formula & symmetry & case & theory & remark & result & lab value \\
\hline
Sc2SiTe & Cmcm & - & r2SCAN & - & volumetric mass density 4.61 g/cc; decomposition energy (negative if stable) 27 meV/atom; cohesive energy E_c 4.84 eV atom⁻¹; density of states at the Fermi energy 0.46 per eV per atom & - \\
Pd5SnAs & P4/mmm & - & r2SCAN & - & width of the hyperbolic energy window 0.00 eV; C*_ab 8; L* 83; a* (CIE 1976 L*a*b*) -1; colour coordinate b* 8; plasma energy (minimum over polarisation directions) 4.41 eV & - \\
Ca2La2MgTi3O12 & P1 & (001) surface & r2SCAN & - & E_surf 1.30 J/m² & - \\
CoGeS & Pbca & (001) surface, no spin & r2SCAN & - & E_surf 0.80 J/m² & - \\
Nd2MgSb4 & P-4m2 & - & r2SCAN & - & resistivity ρ at 300 K 40.3 μΩ-cm & - \\
ferroelectric sodium nitrite & - & without spin polarization & r2SCAN+U & - & bulk modulus K 30 GPa & NaNO2 (Imm2): bulk modulus 21.9 GPa (single crystal, diamond-anvil single-crystal XRD) \\
trichromium silicide & Pm-3n & - & r2SCAN & - & maximum atomic magnetic moment μ_max 1.01 μB; μ_0M_s 0.00 T; absolute spin polarisation at the Fermi level 0.00 %; FM stabilisation energy against the most favourable competing order -8 meV per magnetic atom & - \\
YTa3O9 (10-2) & P2_1/m & - & r2SCAN+rVV10 & - & E_surf 1.12 J/m² & - \\
rhombohedral arsenic telluride & - & - & r2SCAN with spin-orbit coupling & - & E_inv (r2SCAN, negative for inverted bands) 0.39 eV & - \\
AgHg2AlTe4 & I-4 & - & a fit to the RPA's screening (on r2SCAN's bands) & - & range-separation parameter μ 1.13 Å⁻¹ & - \\
double perovskite strontium zinc tungstate & P2_1/c & - & HSE06 & - & calculated energy gap 4.61 eV & - \\
ZrSi2O6 & C2/c & - & HSE06, on the structure from r2SCAN, of the electrons alone, at long wavelengths & - & HSE06-calculated refractive-index anisotropy Δn 0.052; refractive index from the HSE06 hybrid functional 1.696 & - \\
Y2Ni4GaSi3 (112) & P-4m2 & without spin polarization & r2SCAN & - & workfunction 4.12 eV & - \\
In2GeTe4 & I-4 & - & r2SCAN+rVV10 with the gap of HSE06, with independent particles & - & highest principal refractive index n_max (λ → ∞) 3.26; oscillator energy in the single-oscillator model of refractive index dispersion 3.0 eV & - \\
Ti2V2C3 & C2/c & - & r2SCAN & - & volumetric mass density 5.14 g/cc; decomposition energy (negative if stable) 17 meV/atom; cohesive energy E_c 6.74 eV atom⁻¹; density of states at the Fermi energy 0.46 per eV per atom & - \\
La5Sb4Te & Immm & (105) surface & r2SCAN+rVV10 & - & workfunction 3.41 eV & - \\
ordered Mg0.5Hg0.5O & R-3m & - & QSGW with the vertex & - & vertex-corrected QSGW band gap 4.51 eV; minimum vertical gap E_g,dir at the vertex-corrected QSGW level 4.98 eV & - \\
SiTeS & P2_1/c & - & HSE06 & - & calculated direct band gap 2.89 eV; calculated band-gap energy (incl. SOC) 2.76 eV & - \\
Bi8Se3 & R-3m & - & Boltzmann equation in r2SCAN+rVV10 & - & relative coherence contribution to the lattice thermal conductivity at 300 K (BTE, r2SCAN) 10.64 %; average frequency-normalised phonon linewidth at 300 K (Boltzmann transport, r2SCAN) 2.78 % & - \\
In3VO6 & R-3 & - & r2SCAN+DMFT at 600 K with no U on the anions, paramagnetic, from the conductivity under 0.5 eV & as a metal, which may be false & plasma energy ħω_p from σ_1(ω) below 0.5 eV in dynamical mean-field theory 0.68 eV & - \\
n = 2 Ruddlesden–Popper Sr3Ti2O7 & - & - & G0W0@r2SCAN (with r2SCAN's spin-orbit coupling added) & - & calculated minimum direct band gap (G0W0+SOC) 4.20 eV; calculated ΔE_g (direct minus fundamental, SOC-corrected G0W0) 0.31 eV & - \\
zircon-type tantalum borate & - & start: r²SCAN & GW (G0W0@r2SCAN) & - & calculated energy gap 5.63 eV & - \\
wurtzite beryllium selenide & - & - & r2SCAN & - & cell volume per atom 17.3 Å³/atom & - \\
Ca3PbSe4 & Pmmm & - & r2SCAN+rVV10 & - & heat of formation -1.90 eV atom⁻¹ & - \\